Calculated properties

formula, system, theory, remark, vertical distance above the highest heavy atom of the adsorbate-free surface [Å]
"clean NiSi(010) (Pnma setting, b the shortest axis)", "C atom (bonded to N and 3 C; C-N 1.49 Å, C-C 1.53 Å) of intact adsorbed SiH2(NHtBu)2, coverage 0.44 per nm²", r2SCAN+rVV10, "the thin slab distorts; the surface is metastable, as it has a lower form", 4.2
bare β-Si3N4 (0001) surface, "C atom (bonded to N and 3 C; C-N 1.51 Å, C-C 1.52 to 1.53 Å) of intact adsorbed SiH2(NHtBu)2, coverage 0.67 per nm²", r2SCAN+rVV10, "the surface is metastable, as it has a lower form; partly dissociated, with a bond stretched by over 18%; at best metastable, as a reacted form is lower", 2.5
"O-covered Pt(111) (0.25 ML, fcc sites, 2×2)", "C atom (in C9H9O3Ru; bonded to O and Ru, and to Pt of the surface; C-O 1.17 Å, C-Ru 2.00 Å, C-surface Pt 2.04 Å) of the adsorbed product of the step Ru(dmbd)(CO)3 → C9H9O3Ru* + H* (Ru(dmbd)(CO)3 dissociates at a C-H bond of one of the diene's methyls; dmbd = 2,3-dimethylbutadiene), coverage 0.94 per nm²", r2SCAN+rVV10, the program warned about the relaxation's electronic state; the product may have lower forms, 1.0
"bare, unpassivated (-111) surface of the monoclinic polymorph of ZrO2", "I atom (bonded to Hf, and to Zr of the surface; I-Hf 2.95 Å, I-surface Zr 3.06 Å) of intact adsorbed HfI4, coverage 0.75 per nm²", r2SCAN+rVV10, -, 1.6
"TaN(100) (cubic, clean, distorted)", "N atom (bonded to 2 C and Sn; N-C 1.45 Å, N-Sn 2.07 Å) of intact adsorbed Sn(NMe2)4, coverage 0.65 per nm²", r2SCAN+rVV10, "the thin slab distorts; the surface is metastable, as it has a lower form; at best metastable, as a reacted form is lower", 4.4
"amorphous SiO2 surface with OSiMe3 and OH densities of 2.1 and 2.1 nm⁻², respectively", "Cl atom (bonded to Hf; Cl-Hf 2.34 Å; one of 2 alike) of intact adsorbed HfCl4, coverage 0.69 per nm²", r2SCAN+rVV10, "one small patch, and a learned potential made the glass; the surface is metastable, as it has a lower form", -0.1
clean Pd(111), "O atom (in C5O5W; bonded to C; O-C 1.14 Å) of reacted W(CO)6 (split into C5O5W (on Pd) and CO (on Pd)), coverage 0.95 per nm²", r2SCAN+rVV10, other products may be lower, 5.2
uncovered (111) face of Y2O3 in its bixbyite form, "Cl atom (bonded to Mo, and to Y of the surface; Cl-Mo 2.67 Å, Cl-surface Y 2.77 Å) of intact adsorbed MoO2Cl2, coverage 0.52 per nm²", r2SCAN+rVV10, "partly dissociated, with a bond stretched by over 18%; at best metastable, as a reacted form is lower", 1.3
chlorine-passivated Si0.5Ge0.5(100)-2×1 surface (one Cl on each dimer atom), "O atom (bonded to 2 Si of the surface; O-surface Si 1.62 to 1.64 Å) of reacted O3 (split into 2 × O (on Si) and O (on Ge and Si)), coverage 0.82 per nm²", r2SCAN+rVV10, one random arrangement of the alloy; other products may be lower, -3.4
bare β-Ga2O3(010), "F atom (in F4Mo; bonded to Mo, and to Ga of the surface; F-Mo 2.15 Å, F-surface Ga 1.87 Å) of reacted MoF6 (split into F4Mo (on Ga and O) and 2 × F (on Ga)), coverage 0.73 per nm²", r2SCAN+rVV10, "the surface is metastable, as it has a lower form; other products may be lower", 1.8
clean (10-10)-oriented GaN surface, "F atom (bonded to Ga of the surface; F-surface Ga 1.78 Å) of reacted SF6 (split into F3S (on N), F (on N) and 2 × F (on Ga)), coverage 1.01 per nm²", r2SCAN+rVV10, other products may be lower, 1.8
"H-covered Ru(0001) (θ = 1 ML, fcc sites)", "Si atom (in C8H23N2Si; bonded to 2 H and 2 N, and to 2 Ru of the surface) of reacted SiH2(NEt2)2 (turned into C8H23N2Si (with H from the slab, on Ru)), coverage 0.63 per nm²", r2SCAN+rVV10, other products may be lower, 2.2